Calculated properties

crystal  system  functional  remark  vacuum-level shift upon adsorption (vs. the adsorbate-free surface) [eV]
AlN(10-10) with 1 ML of OH on Al and 1 ML of H on N (1 ML = one per top-layer atom of that element)  intact adsorbed SiCl4, surface concentration Γ = 1.08 nm⁻²  r2SCAN on r2SCAN+rVV10 geometries  the surface is metastable, as it has a lower form; at best metastable, as a reacted form is lower  1.60